Simulation summary

Within scalar-relativistic LDA, a free pair of neutral cobalt and iridium atoms (lowest state found, impact parameter b = 0, vs. Ecm) (remark: not checked against measurements; lacks spin-orbit coupling, which matters here) is found to have a minimum internuclear distance at a collision energy of 1 eV of 1.585 Å, a minimum internuclear distance at a collision energy of 3 eV of 1.538 Å, a minimum internuclear distance at a collision energy of 10 eV of 1.429 Å, a minimum internuclear distance at a collision energy of 30 eV of 1.270 Å and a minimum internuclear distance at a collision energy of 100 eV of 1.057 Å.
Within scalar-relativistic ωB97M-V, a free pair of neutral lithium and rhodium atoms (lowest state found, impact parameter b = 0, vs. Ecm) (remark: not checked against measurements) is found to have a minimum internuclear distance at a collision energy of 1000 eV of 0.3211 Å and a minimum internuclear distance at a collision energy of 3000 eV of 0.1881 Å.
Within scalar-relativistic ωB97M-V, a free pair of neutral krypton and antimony atoms (lowest state found, impact parameter b = 0, vs. Ecm) (remark: not checked against measurements) is found to have a minimum internuclear distance at a collision energy of 1000 eV of 0.686 Å and a minimum internuclear distance at a collision energy of 3000 eV of 0.4809 Å.
Within scalar-relativistic CCSD(T), a free pair of neutral aluminum and platinum atoms (lowest state found, impact parameter b = 0, vs. Ecm) (remark: not checked against measurements) is found to have a minimum internuclear distance at a collision energy of 300 eV of 0.798 Å.
a free pair of neutral argon and osmium atoms (lowest state found, impact parameter b = 0, vs. Ecm) was studied in scalar-relativistic r2SCAN (remark: not checked against measurements; lacks spin-orbit coupling, which matters here), where its minimum internuclear distance at a collision energy of 1 eV equals 2.219 Å, its minimum internuclear distance at a collision energy of 3 eV equals 1.933 Å, its minimum internuclear distance at a collision energy of 10 eV equals 1.619 Å, its minimum internuclear distance at a collision energy of 30 eV equals 1.353 Å and its minimum internuclear distance at a collision energy of 100 eV equals 1.073 Å.
Within scalar-relativistic LDA, a free pair of neutral sodium and strontium atoms (lowest state found, impact parameter b = 0, vs. Ecm) (remark: not checked against measurements) is found to have a minimum internuclear distance at a collision energy of 1000 eV of 0.4761 Å and a minimum internuclear distance at a collision energy of 3000 eV of 0.3108 Å.
a free pair of neutral iron and barium atoms (lowest state found, impact parameter b = 0, vs. Ecm) was studied in scalar-relativistic MP2 (remark: not checked against measurements; far from CCSD(T), as second order isn't enough), where its minimum internuclear distance at a collision energy of 3 eV equals 1.549 Å, its minimum internuclear distance at a collision energy of 10 eV equals 1.462 Å and its minimum internuclear distance at a collision energy of 30 eV equals 1.303 Å.
a free pair of neutral xenon and osmium atoms (lowest state found, impact parameter b = 0, vs. Ecm) was studied in scalar-relativistic r2SCAN (remark: not checked against measurements; lacks spin-orbit coupling, which matters here), where its minimum internuclear distance at a collision energy of 1 eV equals 2.385 Å, its minimum internuclear distance at a collision energy of 3 eV equals 2.118 Å, its minimum internuclear distance at a collision energy of 10 eV equals 1.830 Å, its minimum internuclear distance at a collision energy of 30 eV equals 1.568 Å and its minimum internuclear distance at a collision energy of 100 eV equals 1.280 Å.
Within scalar-relativistic CCSD(T), a free pair of neutral ruthenium and rhenium atoms (lowest state found, impact parameter b = 0, vs. Ecm) (remark: not checked against measurements; lacks spin-orbit coupling, which matters here) is found to have a minimum internuclear distance at a collision energy of 10 eV of 1.540 Å and a minimum internuclear distance at a collision energy of 30 eV of 1.378 Å.
an isolated pair of neutral Cd and Re atoms (lowest electronic state found, head-on collision, by centre-of-mass energy) was studied in scalar-relativistic MP2 (remark: not checked against measurements; lacks spin-orbit coupling, which matters here; less sure, as one determinant describes the pair poorly), where its minimum internuclear distance at a collision energy of 1 eV equals 2.446 Å.
a free pair of neutral argon and copper atoms (lowest state found, impact parameter b = 0, vs. Ecm) was studied in scalar-relativistic CCSD(T) (remark: not checked against measurements), where its minimum internuclear distance at a collision energy of 1 eV equals 1.982 Å, its minimum internuclear distance at a collision energy of 3 eV equals 1.710 Å, its minimum internuclear distance at a collision energy of 10 eV equals 1.444 Å, its minimum internuclear distance at a collision energy of 30 eV equals 1.197 Å, its minimum internuclear distance at a collision energy of 100 eV equals 0.919 Å and its minimum internuclear distance at a collision energy of 300 eV equals 0.700 Å.
a free pair of neutral sulfur and indium atoms (lowest state found, impact parameter b = 0, vs. Ecm) was studied in scalar-relativistic CCSD(T) (remark: not checked against measurements), where its minimum internuclear distance at a collision energy of 1 eV equals 1.768 Å, its minimum internuclear distance at a collision energy of 3 eV equals 1.695 Å, its minimum internuclear distance at a collision energy of 10 eV equals 1.539 Å, its minimum internuclear distance at a collision energy of 30 eV equals 1.320 Å, its minimum internuclear distance at a collision energy of 100 eV equals 1.037 Å and its minimum internuclear distance at a collision energy of 300 eV equals 0.803 Å.